Calculated properties

orthorhombic KNaAl2Sb8 (Pmn21, no. 31) | HSE06 | calculated E_g^dir: 0.69 eV
hexagonal Mg8ZnN6 (P63/mcm, no. 193) | HSE06 | atomic volume: 12 A^3/atom
cubic YHF2 (Fm-3m, no. 225) | DD-RSH-CAM with spin-orbit coupling | calculated E_g^dir − E_g (DD-RSH-CAM): 0.34 eV
trigonal YMnAsO6 (P312, no. 149) | r2SCAN | min(E_non-FM) − E_FM: -4 meV per magnetic atom
VTcN4H4 (Pmma), (100) surface | r2SCAN+rVV10 | valence band maximum below the vacuum level: 2.8 eV
α-Al2O3 (R-3c) | r2SCAN | ρ_calc: 3.99 g/cm³ | energy relative to the most stable decomposition products: -313 meV/atom | atomisation energy per atom: 6.45 eV/atom; vs measured: density = 4 g/cm³ (hexagonal), cohesive energy = 6.38 eV per atom (rhombohedral, atomization enthalpy at 298 K, thermochemical cycle)
orthorhombic Pt5Si3 (Pbam, no. 55), (130) surface | r2SCAN | surface energy: 1.3 J/m²
monoclinic MnBeB3 (P2/m, no. 10) | PBEsol | E_f: -0.2 eV/atom
hexagonal MgSc2WN4 (P63/mmc, no. 194) | r2SCAN | ρ_calc: 6.92 g/cm³ | atomisation energy per atom: 6.10 eV/atom
orthorhombic CaCu2O4 (Pbcm, no. 57), temperature: 300, grain: 50 | r2SCAN+U | lattice thermal conductivity along the most conductive direction at 300 K (BTE, r2SCAN+U): 13.37 W/(m K) | average lattice thermal conductivity of the isotopically pure crystal at 300 K (BTE, r2SCAN+U): 9.31 W/(m K) | r2SCAN+U BTE 4ph share of heat-carrying phonon scattering at T = 300 K: 4.8 % | phonon mean free path at 50% cumulative lattice thermal conductivity at 300 K (BTE, r2SCAN+U): 35.7 nm | κ_L along a at 300 K (BTE, r2SCAN+U): 6.42 W/(m K) | b-axis lattice thermal conductivity κ_l at T = 300 K from Boltzmann transport theory at the r²SCAN+U level: 7.75 W/(m K)
rhombohedral BaSr2(AsO4)2 (R-3m, no. 166) | HSE06 | calculated E_g^dir: 6.14 eV | calculated band gap with SOC: 6.10 eV
monoclinic GeS2 (C2/c, no. 15) | r2SCAN+rVV10 | ε_s: 6
trigonal CsAg3S2 (P-3m1, no. 164) | r2SCAN | calculated electronic band gap: 2.4 eV
hollandite TiO2 (I4/m) | r2SCAN | E_f: -3.3 eV/atom; vs measured: TiO2 (rutile, P42/mnm): formation enthalpy = -944 kJ/mol (298 K)
rhombohedral Na6Ni3Si34 (R-3m, no. 166) | HSE06 | magnetization M: 0.0 μ_B/atom
tetragonal ScZrSb (I4/mmm, no. 139) | r2SCAN+rVV10 | ρ_calc: 6.26 g/cm³ | energy relative to the most stable decomposition products: 5 meV/atom | atomisation energy per atom: 5.18 eV/atom | DOS at the Fermi level: 1.05 per eV per atom
LiYPt2 (Fm-3m) | r2SCAN | magnetization M: 0.0 μ_B/atom
rhombohedral Y4N3 (R-3m, no. 166) | optB86b-vdW | ρ_calc: 5.52 g/cm³ | energy relative to the most stable decomposition products: 5 meV/atom | DOS at the Fermi level: 0.21 per eV per atom
orthorhombic Zr2Se2S (Fddd, no. 70) | r2SCAN | intermediate-to-maximum principal plasma frequency ratio: 0.95 | fraction of incident solar radiation absorbed by a flat surface: 54 % | T_vis (daylight, 200 nm thick film): 1 % | plasmonic figure of merit −ε′/ε″ at 555 nm: 0.00 | spectral reflectance at 555 nm: 21 % | polarization contrast in reflectance at 555 nm: 3 points
rhombohedral Zr2Se3 (R-3c, no. 167) | r2SCAN | atomic volume: 24 A^3/atom
CaGeO3 (R-3), (2-1-13) surface | r2SCAN | surface energy: 0.8 J/m²
PdIn2GeS4 (P1) | r2SCAN | bulk modulus: 58 GPa
In2Ga2GeSiAs4 (Imm2), donors: 10, acceptors: 10, bias: 0.3 | HSE06 with spin-orbit coupling, on the junction's k-mesh | calculated SOC-included band gap of the junction's host crystal: 0.87 eV
monoclinic Al3BS6 (P21/c, no. 14) | time-dependent r2SCAN | main peak position of the TDDFT energy-loss function: 18.8 eV
PrSiS3 (P21/c) | r2SCAN+rVV10 | E_f: -1.6 eV/atom
triclinic Na4CaFe3P4O16 (P-1, no. 2) | a learned potential, harmonic, on a structure that the potential relaxed and DFT didn't | minimum optical mode frequency at Γ from a machine-learning force field (MLFF, imaginary modes negative): 69 cm-1 | highest Γ-point phonon frequency without LO-TO splitting (machine-learning potential): 1143 cm-1 | phonon ω_min over cell-doubling q (ML potential, < 0 if imaginary): -29 cm-1 | imaginary soft-mode frequency from an ML potential (most negative value, 0 if none): -29 cm-1 | upper limit of the phonon spectrum predicted by an ML potential: 1165 cm-1
LiLaYAuO6 (P21) | r2SCAN | atomic volume: 12 A^3/atom
orthorhombic LiSi11B6 (Pmna, no. 53) | r2SCAN | atomic volume: 15 A^3/atom
hexagonal ScB3 (P6/mmm, no. 191) | r2SCAN | r.m.s. velocity on the Fermi surface: 3.85 10⁵ m/s | a-axis plasma energy ħω_p: 3.48 eV | unscreened plasma frequency along b: 3.48 eV | c-axis plasma frequency: 2.81 eV
triclinic Na3Li2BaNbNiAs4 (P1, no. 1) | r2SCAN | shear modulus G: 20 GPa | modulus of elasticity: 51 GPa
trigonal MgNiRhAl5 (P31m, no. 157) | r2SCAN | magnetization M: 0.0 μ_B/atom
cubic BAs (F-43m, no. 216), temperature: 300 | Boltzmann equation in r2SCAN+rVV10 | mean phonon thermal conductivity κ_ph at 300 K calculated using r2SCAN with van der Waals corrections: 1424.90 W/(m K) | κ_lat along the lowest-conductivity axis (T = 300 K, BTE, r²SCAN): 1424.94 W/(m K) | lattice thermal conductivity anisotropy ratio κ_max/κ_min at 300 K (BTE, r2SCAN): 1.00 | ⟨Γ/ω⟩ (phonon BTE, r2SCAN, 300 K): 0.00 % | relative coherence contribution to the lattice thermal conductivity at 300 K (BTE, r2SCAN): 0.00 %; vs measured: thermal conductivity = 1180 W/(m K) (zincblende, single crystal, 298 K, isotopically pure 11B, highest of many spots, time-domain thermoreflectance)